ordered ZrIn0.5Al0.5 (I-4m2), (100) surface, thickness t = 4.1 Å | PBEsol | density of states within about 0.2 eV of the Fermi energy 0.783 states/eV per atom
Ag4TeSe5 (I4/m), (110) surface, 6.2 Å film | r2SCAN+SOC | density of states within about 0.2 eV of the Fermi energy 0.601 states/eV per atom
ordered Hf0.5Ti1.5P (I4mm), (100) surface, thickness t = 7.2 Å | r2SCAN+SOC | density of states within about 0.2 eV of the Fermi energy 0.986 states/eV per atom
NdRu2Ge2 (I4/mmm), (100) surface, 4.2 Å film | vdW-DF2 | density of states within about 0.2 eV of the Fermi energy 1.089 states/eV per atom
Ti2TaMn3 (P4/mmm) | AM05 | density of states within about 0.2 eV of the Fermi energy 0.877 states/eV per atom
NbPdSi (P-62m), (10-10) surface, thickness t = 3.7 Å | mBEEF | density of states within about 0.2 eV of the Fermi energy 0.601 states/eV per atom
Mn (R-3m), (0001) surface, thickness t = 9.9 Å | HSE06 | density of states within about 0.2 eV of the Fermi energy 0.843 states/eV per atom
AuCu3-type YSn3, (111) surface, thickness t = 8.0 Å | PBEsol (remark: doubtful) | density of states within about 0.2 eV of the Fermi energy 0.362 states/eV per atom
Pt3Ag7 (Pmm2), (110) surface, 6.9 Å film | HSE06 | density of states within about 0.2 eV of the Fermi energy 0.382 states/eV per atom
CoAgAl2 (I-4m2) | PBEsol | density of states within about 0.2 eV of the Fermi energy 0.396 states/eV per atom | mean Fermi velocity ⟨vF⟩ 4.861 10⁵ m/s
V5Ru2 (C2/m), (100) surface, thickness t = 9.3 Å | BEEF-vdW | density of states within about 0.2 eV of the Fermi energy 1.107 states/eV per atom
CoCuO3 (R-3), (11-20) surface, thickness t = 4.8 Å | PBEsol (remark: doubtful) | density of states within about 0.2 eV of the Fermi energy 0.575 states/eV per atom | near-EF spin polarization -40.50 % | maximum local spin moment 1.462 μB
Ni2AuCu (P4mm), (110) surface, thickness t = 3.8 Å | HSE06 | density of states within about 0.2 eV of the Fermi energy 0.216 states/eV per atom | near-EF spin polarization 0.62 % | maximum local spin moment 1.036 μB
Sc2ZrAl6 (P6/mmm), (10-10) surface, 19.9 Å film | r2SCAN+rVV10 | density of states within about 0.2 eV of the Fermi energy 0.411 states/eV per atom
Tc2P3 (C2/m), (100) surface, 15.3 Å film | vdW-DF2 | density of states within about 0.2 eV of the Fermi energy 0.447 states/eV per atom
MgSc4AgZn2 (R-3m) | LDA | density of states within about 0.2 eV of the Fermi energy 0.954 states/eV per atom